Simulation summary

crystal	symmetry	case	method	remark	result
amorphous hydrogenated silicon carbide (a-SiC:H) containing 42 at.% hydrogen (Si40C44H60 model)	-	reaction Si-Si + NH3 → Si-NH2 + H-Si of one molecule with one Si-Si bond, at one 2.39 Å bond picked for a low transition state, with the attacked Si bonded to 2 C and 2 Si, and the leaving Si to 1 H, 2 C and 1 Si at angles of 98°, 116° and 116° to the bond	transition-state theory on r²SCAN+rVV10	not checked against measurements; the glass is a bond-switching model; may be several orders of magnitude too high; no tunnelling or back reaction	log10 of the rate constant in s⁻¹ from the pre-reaction complex at 25 °C -12.1; log10 of the number of reactions per bond per second at 25 °C when equilibrated with the gas at 1 bar -20.0
transition structure for PtH(CH3O)Cl2(CO) formation from PtCl2(CO) and CH3OH by gas-phase oxidative addition	-	reaction path with 2S+1 = 1	ωB97X-D3(BJ)	-	d(O–H) of the breaking bond 2.49 Å; Mayer bond order of the breaking O–H bond 0.03; d(Pt–O) of the forming bond 1.93 Å; Mayer bond order (MBO) of the Pt–O bond being formed 0.77; d(Pt–H) of the forming bond 1.57 Å; Mayer bond order (MBO) of the Pt–H bond being formed 0.69
amorphous Al2O3 with 7.2 OH per nm²	-	reaction O-H* + MoCl5 → O-MoCl4* + HCl at a full inhibitor layer of benzotriazole (bound by benzotriazole + OH* → C6H4N3* + H2O; 3.6 per nm²), less one molecule per cell,, 1.11 nm² cell	rev-vdW-DF2//r²SCAN+rVV10	not checked against measurements; one patch of a glass that a learned potential made; the slab has a lower form	overall energy change of reaction from isolated reactants to isolated products -0.96 eV
bare Ru(0001)	-	reaction RuO4 → RuO3* + O* at a full inhibitor layer of aniline (bound by aniline → C6H6N* + ½ H2; 1.9 per nm²), less one molecule per cell,, 1.57 nm² cell	r²SCAN+rVV10	an unconfirmed saddle	atoms-in-molecules (AIM) charge of the reacting O atom at the transition state -0.96 e
homogeneous gas-phase protolytic reaction between SiH2Cl2 and CH3CH(CH3)OH producing SiHCl2OCH(CH3)2 and H2	-	-	CCSD(T)//ωB97X-D3(BJ)	-	298 K reaction enthalpy -112.2 kJ mol⁻¹
(La, Ti)-codoped ZrO2 in the antipolar Pbca structure (12.5% and 6.25% cation substitution, respectively, with compensating vacancies at 3.12% of O sites)	-	σ = 0, single SQS configuration, Zr26La4Ti2O62	HSE06 on r²SCAN+rVV10 geometries	not checked against measurements	calculated E_gap (counting any defect levels) 4.82 eV
tantalum(III) nitride	#187	vacancy-mediated migration of Ni, Ta-site substitutional–vacancy pair, vacancy also on the Ta site	r2SCAN	not checked against measurements; a lower path may be missing; activation energies built on it missed their lab check	migration energy in the (001) plane 2.90 eV; upper bound on the migration barrier for three-dimensional diffusion 4.00 eV; energy of the highest solute–vacancy exchange transition state above the lowest-energy solute–vacancy pair 1.40 eV
the reaction CH2CHCCH* → CH2CHCC* + H* on Al/Ir-terminated IrAl(110)	-	-	optB88-vdW//rev-vdW-DF2	the same calculation in rev-vdW-DF2 missed its lab check	activation energy (E_a) relative to the adsorbed reactant state 1.48 eV; transition-state energy relative to the gas-phase reactant -1.20 eV
reaction TiF4(g) + e⁻ → TiF3⁺(g) + F⁻(g) + e⁻	-	-	PBE0-D3(BJ)//ωB97X-D3(BJ)	not checked against measurements	0 K thermochemical threshold energy 11.74 eV
process e⁻ + CuF(OH) → CuF + OH⁻ (dissociative attachment, gas phase)	-	-	CCSD(T)//ωB97X-D3(BJ)	not checked against measurements	0 K thermochemical threshold energy 1.02 eV
Cu	Fm-3m	cleavage through a sheet of Ru on Cu sites in the (111) plane, 4.52 Ru per nm² or 1 per 4 primitive cells of the plane, neutral cell, cut between atomic planes 2.06 Å apart	r²SCAN+rVV10 on r²SCAN geometries	not checked against measurements	relaxed W_sep (total for the two surfaces) 4.00 J m⁻²
O vacancy near the amorphous Al2O3/amorphous In3GaZn2O8 interface	-	mixed In/Zn coordination (3 In, 1 Zn), 2.6 Å inside a-In3GaZn2O8 from interface 1	HSE06	one site in one model; a metastable level; the glass itself may hold the carrier; the defect moves or rebonds away from this site; not converged with the cell's size; a lower structure may be missing; this method missed its lab check; includes rebonding	charge transition level above the a-In3GaZn2O8 VBM for +1 → +2, at the fixed geometry of the initial charge state 1.04 eV; configuration-coordinate difference ΔQ between the +2 and +1 charge states 8.1 amu^½ Å